First-principles data

- monoclinic Sb3O4F (space group P2_1/c, #14): DFT-r2SCAN stiffness coefficient c44 19.9 GPa, stiffness coefficient c55 13.4 GPa, stiffness coefficient c66 16.4 GPa, stiffness coefficient c15 -3.9 GPa, stiffness coefficient c25 -2.6 GPa, stiffness coefficient c35 -6.2 GPa
- orthorhombic lanthanum hafnium cobalt boride (LaHfCo6B4) (space group Pmmm, #47): DFT-r2SCAN stiffness coefficient c44 149 GPa, stiffness coefficient c55 142 GPa, stiffness coefficient c66 143 GPa